First-principles data

| Formula | Space group | System | Theory | Remark | Work function φ [eV] |
|---|---|---|---|---|---|
| (100) V2WSi2 surface | P4/mbm | 16.1 Å film | LDA | - | 4.64 |
| Sc4AsS3 | I4/mmm | (100) surface, 10.4 Å film | r2SCAN | - | 2.96 |
| Ta4W | - | (100) slab, about 7 Å thick ({210} on the underlying cubic axes), with Nb for the outermost Ta | rMS-RPBEl | - | 3.76 |
| (10-10) Zr3Au3Cu2 surface | P-62m | 11.9 Å film | SOGGA | - | 4.44 |
| Y3AlSe2 | - | (001) slab, about 13 Å thick (on the ordered crystal's own axes) | optPBE-vdW | - | 3.09 |
| (110) ZrRuSb surface | F-43m | 19.9 Å film | r²SCAN+SOC | - | 3.89 |
| SrIr2Si2 | - | (100) film, about 8 Å thick (on the ordered crystal's own axes), with Ni for the outermost Ir | HSE06 | - | 3.80 |
| (001) RuAsSe surface | P2_1/c | 5.7 Å film | PBEsol | - | 4.96 |
| (100) Ta4MoC4 surface | I4/m | 10.4 Å film | r2SCAN | - | 3.59 |
| IrNi4 | - | (100) slab, about 8 Å thick ({310} on the underlying cubic axes), with Pt for the outermost Ni | BEEF-vdW | - | 5.41 |
| IrSn2 | - | (311) slab, about 8 Å thick, with Ga for the outermost Sn | HSE06 | - | 4.59 |
| (001) Hf2Ni3Cu4 surface | C2/m | 18.1 Å film | SG4 | - | 4.65 |
| (010) MnSnSb2O8 surface | Cmmm | 3.4 Å film | PBEsol | not the ground state | 5.84 |
| Zr2PdGa | P4/mmm | (110) surface, 10.7 Å film | HSE06 | - | 3.80 |
| GaSF | - | Br(S) in a sheet, 1 in 12 | AM05 | doubtful | 2.88 |
| (100) ZrPt8 surface | I4/mmm | 8.4 Å film | r2SCAN | - | 5.33 |
| ordered Cs1.5Rb1.5Bi | - | (11-20) slab, about 10 Å thick, with Na for the outermost Cs | vdW-DF3-opt2 | - | 2.39 |
| (001) Sr4RhPt surface | C2/c | 8.3 Å film | WC | - | 1.63 |
| AsTe2 | P-3m1 | (11-20) surface, 14.5 Å film | r2SCAN | - | 4.98 |
| Ta5Mn4Fe | P4/mmm | (101) surface, 8.9 Å film | HISS | - | 3.97 |
| (010) Y6Au5Sn surface | Cmmm | 22.8 Å film | HISS | - | 3.47 |
| (100) Ag4In5 surface | C2/m | 10.0 Å film | HISS | doubtful | 4.23 |
| (10-11) CoPt2Al4 surface | R-3m | 10.7 Å film | r2SCAN | - | 4.17 |
| Ti2Sn3Se10 | C2/m | nanosheet, 1 layer | MS1 | - | 5.92 |